{"formula": "V4NiZn", "sg": "P4/mmm", "xc": "HSEsol", "N(E) within ~0.4 eV of EF [states/eV per atom]": 0.608}
{"formula": "IrRuSc2", "sg": "Cmmm", "xc": "HSE06", "N(E) within ~0.4 eV of EF [states/eV per atom]": 0.366}
{"formula": "Cu2Ti3AgPt4", "sg": "Pmmm", "xc": "BLYP", "N(E) within ~0.4 eV of EF [states/eV per atom]": 0.689}
{"formula": "Ag5NaPo2F2", "sg": "I4/mmm", "xc": "PBEsol+SOC", "N(E) within ~0.4 eV of EF [states/eV per atom]": 0.193}
{"formula": "Ta10TiZr", "sg": "C2/m", "xc": "SG4", "N(E) within ~0.4 eV of EF [states/eV per atom]": 1.395}
{"formula": "Ni4CaS6O2", "sg": "R-3m", "xc": "PBEsol", "N(E) within ~0.4 eV of EF [states/eV per atom]": 0.566, "spin polarization around the Fermi energy [%]": 12.17, "modulus of rigidity (Hill average) [GPa]": 21.76, "Young's modulus (Voigt–Reuss–Hill average) [GPa]": 57.58, "c11 [GPa]": 124.1, "c12 [GPa]": 41.42}
{"formula": "Ti2SiGe", "sg": "Pm", "xc": "HSE12s", "N(E) within ~0.4 eV of EF [states/eV per atom]": 0.344, "mixing energy relative to TiSi and TiGe in the Cmcm structure [meV atom⁻¹]": 11.86}
{"formula": "Sr3CaAg8", "sg": "Cm", "xc": "PBEsol", "N(E) within ~0.4 eV of EF [states/eV per atom]": 0.381, "modulus of rigidity (Hill average) [GPa]": 19.64, "Young's modulus (Voigt–Reuss–Hill average) [GPa]": 52.37, "highest phonon frequency at q = 0 for the cell used in the calculation [cm^-1]": 158.0, "mixing energy relative to CaAg2 and SrAg2 in the Imma structure [meV atom⁻¹]": 4.404, "νH": 0.334}
{"formula": "Ag3Zr6TiHf2", "sg": "Cmmm", "case": "+3% isotropic strain within the (001) plane", "xc": "WC", "N(E) within ~0.4 eV of EF [states/eV per atom]": 0.926}
{"formula": "HfMoTiC3", "sg": "P3m1", "xc": "PBEsol", "N(E) within ~0.4 eV of EF [states/eV per atom]": 0.377}
{"formula": "Ti5S2Se6Te2", "sg": "P3m1", "case": "+1% isotropic strain within the (0001) plane", "xc": "LDA", "N(E) within ~0.4 eV of EF [states/eV per atom]": 0.489}
{"formula": "Mn2ZnGaGe2", "sg": "Cmcm", "xc": "HSE12s", "N(E) within ~0.4 eV of EF [states/eV per atom]": 0.211, "spin polarization around the Fermi energy [%]": 15.86, "largest on-site spin moment [Bohr magnetons]": 4.397}
{"formula": "CuNiRuNb", "sg": "P-1", "xc": "HSE12s", "N(E) within ~0.4 eV of EF [states/eV per atom]": 0.276}
{"formula": "NiPt2Co", "sg": "C2/m", "xc": "PBEsol", "N(E) within ~0.4 eV of EF [states/eV per atom]": 1.214, "spin polarization around the Fermi energy [%]": -53.70, "highest phonon frequency at q = 0 for the cell used in the calculation [cm^-1]": 257.7, "largest on-site spin moment [Bohr magnetons]": 1.919}
{"formula": "ZnSc3C", "sg": "Pm-3m", "xc": "HSE06", "N(E) within ~0.4 eV of EF [states/eV per atom]": 0.665, "highest phonon frequency at q = 0 for the cell used in the calculation [cm^-1]": 503.3}
{"formula": "HgCd5S4Se2", "sg": "P-3m1", "xc": "SCAN+rVV10", "remark": "doubtful", "N(E) within ~0.4 eV of EF [states/eV per atom]": 0.220}
{"formula": "La5Nb2O12", "sg": "C2/m", "xc": "PBEsol", "remark": "doubtful: a missing or small moment may come from starting with too little spin, or none", "N(E) within ~0.4 eV of EF [states/eV per atom]": 0.106}
{"formula": "Au4Nb", "sg": "Fmmm", "xc": "TASK", "N(E) within ~0.4 eV of EF [states/eV per atom]": 0.450}
{"formula": "TaFeSe3", "sg": "P21/m", "xc": "rev-vdW-DF2", "remark": "not the ground state", "N(E) within ~0.4 eV of EF [states/eV per atom]": 0.630, "spin polarization around the Fermi energy [%]": -29.13, "largest on-site spin moment [Bohr magnetons]": 2.357}
{"formula": "Sn2Ag2Ba", "sg": "Fmmm", "xc": "WC", "N(E) within ~0.4 eV of EF [states/eV per atom]": 0.398}
{"formula": "Ta4SiC", "sg": "P2/m", "xc": "r2SCAN+SOC", "N(E) within ~0.4 eV of EF [states/eV per atom]": 0.366, "mixing energy relative to Ta2C and Ta2Si in the P-3m1 structure [meV atom⁻¹]": 178.4}
{"formula": "Pt2CoSc3", "sg": "P4/mmm", "xc": "PBEsol", "N(E) within ~0.4 eV of EF [states/eV per atom]": 0.595, "spin polarization around the Fermi energy [%]": 0.68, "highest phonon frequency at q = 0 for the cell used in the calculation [cm^-1]": 295.3, "largest on-site spin moment [Bohr magnetons]": 0.714}
{"formula": "CrTiHfN3", "sg": "Imm2", "xc": "LDA", "N(E) within ~0.4 eV of EF [states/eV per atom]": 0.425, "spin polarization around the Fermi energy [%]": -10.37, "largest on-site spin moment [Bohr magnetons]": 2.137}
{"formula": "ZnPt3", "sg": "Fmmm", "xc": "r²SCAN", "N(E) within ~0.4 eV of EF [states/eV per atom]": 0.941}